{"formula": "wurtzite-type GaN with scandium on 50% of the cation sites, segregated to every second (0001) plane", "case": "unstressed, Ga24Sc24N48 simulation cell, polarization switching of 48 f.u. along the lowest unconstrained path identified", "xc": "r2SCAN meta-GGA", "remark": "not checked against measurements", "switching barrier [meV per formula unit]": 66.0}
{"formula": "polar orthorhombic (Pca21) ZrO2 with Sc on 6.25% of the cation sites and compensating vacancies on 1.56% of the O sites", "case": "(111) film at +3% biaxial strain, one quasi-random Zr30Sc2O63 cell, lowest unconstrained path found for polarization reversal in 32 formula units", "xc": "r2SCAN+rVV10", "remark": "not checked against measurements; the polar phase is strongly distorted; its saddle is one of uniform reversal", "switching barrier [meV per formula unit]": 12.2}